DFT results

Formula & Space group & System & Functional & Remark & Result \\
\hline
hafnium platinum silicide HfPtSi₂ & Pmc2₁ & -2.4% biaxial strain in the (010) plane & r2SCAN & - & D(E) averaged from about 0.2 eV below to about 0.2 eV above E_F 0.443 states/eV per atom; strain energy 10.11 meV/atom; half-trace of the in-plane stress tensor (compression negative) -3.927 GPa \\
ordered W₀.₅Mo₀.₅Ni & Pmm2 & -0.8% biaxial strain in the (100) plane & PBEsol & - & lattice parameter a 2.636 angstrom; b 4.210 angstrom; c 4.578 angstrom; density ρ 12.98 g/cm³; avg. NN distance r_NN 2.566 angstrom; smallest first-neighbour distance of tungsten 2.578 angstrom \\
In₂SiGeO₇ & Cm & - & PBEsol & doubtful & direction-averaged hole mass m_h (harmonic mean) 2.344 m_e \\
Fe5W3 & Im-3m & - & PBE & - & mean atomic volume 13.1 Å³ per atom \\
L11 NiCu & R-3m & at 1.5 GPa & PET-OMat-S (machine-learned potential) & without LO-TO splitting & highest Γ-point phonon frequency 294 cm^-1 \\
titanium hafnium molybdenum carbide Ti₂HfMoC₄ & P2/m & +2.4% uniaxial strain along [001] & PBE & - & mean atomic volume 10.9 Å³ per atom \\
ordered Ge₀.₁Si₀.₉ & Cm & +2% uniaxial strain along [010] & HSE06@PBE & - & calculated E_g 0.90 eV \\
Al₃PAs₂ & Cc & - & PBE & - & K_0 72 GPa \\
strontium titanium tin oxide Sr₂TiSnO₆ & Pmm2 & - & PBEsol & - & enthalpy of formation -2.76 eV/atom \\
Li2GeMoO6 & R-3 & - & PBEsol & - & mean atomic volume 9.5 Å³ per atom \\
AlGaAsP & Pmm2 & - & r2SCAN & - & maximum first-shell bond length around arsenic 2.441 angstrom \\
cadmium mercury zinc telluride CdHgZnTe₃ & P3m1 & +1.6% uniaxial strain along [11-20], other dimensions held & Stillinger-Weber (force field) & - & strain energy 1.941 meV/atom; axial stress under uniaxial loading (tensile positive) 1.201 GPa \\